DFT results

| Compound | Space group | Case | Theory | Remark | Work function [eV] |
|---|---|---|---|---|---|
| Rh4CoGa5(110) surface | #123 | 6.3 Å thick film | DFT (r2SCAN) | doubtful | 4.77 |